First-principles data

pristine Si0.5Ge0.5(100) in the p(2×2) asymmetric-dimer configuration, recoil ejection of Si from the surface, kick along the outward normal to the Si atom, which has 2 Si-Ge and 1 Si-Si bonds to the surface and lies 0.90 Å below the highest atom, 1.22 nm² cell at 0 K, one trajectory after a recoil of 6.718 eV | r²SCAN molecular dynamics | upward displacement of the Si atom at 88.49 fs 3.57 Å | upward displacement of the Si atom at 116.31 fs 4.02 Å | upward displacement of the Si atom at 156.06 fs 4.52 Å
bare α-quartz SiO2(0001), closed by siloxane bridges, recoil ejection of Si from the surface, single trajectory, Si bonded to 4 O atoms of the slab and 0.63 Å lower than the highest atom, given 26.31 eV of kinetic energy along the outward normal, 1.44 nm² supercell, T = 0 K | r²SCAN molecular dynamics | upward displacement of the Si atom at 37.79 fs 3.56 Å | upward displacement of the Si atom at 48.19 fs 4.09 Å | upward displacement of the Si atom at 58.22 fs 4.53 Å | upward displacement of the Si atom at 71.94 fs 5.06 Å | upward displacement of the Si atom at 84.36 fs 5.50 Å
bare Si(100), with buckled dimers (p(2×2)), recoil ejection of Si from the surface, kick along the outward normal to the Si atom, which has 3 Si-Si bonds to the surface and is outermost, 1.18 nm² cell at 0 K, one trajectory after a recoil of 8.431 eV | r²SCAN molecular dynamics | upward displacement of the Si atom at 7.19 fs 0.54 Å | upward displacement of the Si atom at 15.01 fs 1.07 Å | upward displacement of the Si atom at 22.51 fs 1.51 Å | upward displacement of the Si atom at 33.24 fs 2.04 Å | upward displacement of the Si atom at 45.96 fs 2.56 Å | upward displacement of the Si atom at 60.44 fs 3.08 Å